- Cr(110) coating on Ta2Si(101) (CuAl2 type): r2SCAN+rVV10 interfacial cleavage energy 4.54 J m⁻², work of adhesion (capped at twice the metal surface energy) 4.54 J m⁻², wetting angle θ 63 °, interface distance d_int 1.98 Å
- CrP2 contact to ZnO(000-1): r2SCAN with HSE06 band edges (remark: this method failed its lab check) Schottky barrier to the conduction band 0.11 eV, Schottky barrier to the valence band 2.39 eV